Simulation summary

According to DFT-r2SCAN, a neutral missing La atom in GaLa2Se (space group Cmcm, No. 63) has a change of the net moment by a vacancy of 0.00 μB.
At the DFT-HSE06 level, CuIn3Sb2Te2 (space group C2, No. 5) shows a calculated band gap of 0.57 eV.
According to DFT-r2SCAN, the (1 1 0) surface of Ge6MoTi2 (space group C222, No. 21) has a work function of 4.11 eV.
At the r²SCAN+rVV10 level, MnS3Sb (space group C2/m, No. 12) shows a shear modulus of 16 GPa and a Young's modulus of 43 GPa.